With r2SCAN, we obtain for tetragonal V-Cr-Mn compound V3CrMn4 [P4/mmm] a magnetization M of 0.15 μB per atom. Calculations on Eu(SH)I [P63mc] with r2SCAN+rVV10 yield a magnetization M of 1.75 μB per atom. Calculations on Hf2TiIn [P4/mmm] with r2SCAN yield a magnetization M of 0.00 μB per atom. Calculations on monoclinic Ba2CeUAs4 (barium cerium uranium arsenide) [P2/m] with r2SCAN+rVV10 yield a magnetization M of 0.00 μB per atom. With r2SCAN, we obtain for hexagonal AsSe3Ti3 [P6_3/m] a magnetization M of 0.13 μB per atom. Calculations on trigonal CsNpO8P2 [P-3] with r2SCAN yield a magnetization M of 0.17 μB per atom. Calculations on rhombohedral Hf-Ti-Nb compound Hf2Ti2Nb3 [R-3m] with r2SCAN yield a magnetization M of 0.00 μB per atom. Calculations on monoclinic PuZrF7 (plutonium zirconium fluoride) [P2_1] with r2SCAN yield a magnetization M of 0.56 μB per atom.